Calculated properties

Q: What does PBEsol give for Mg₂RuAg (#123)?
A: The energy of formation is -0.02 eV/atom.

Task: estimate the TM result for CeIrSi (#109).
Answer: energy of formation -0.89 eV/atom

Q: What does PBEsol give for Nb4Ru2Co3Pt3 (R-3m) (2 + 2 superlattice)?
A: The energy of formation is -0.13 eV/atom.

Q: What does vdW-DF-cx give for AlGaSnBi₂ (#129) (superlattice with a 1 + 1 repeat)?
A: The energy of formation is 0.13 eV/atom.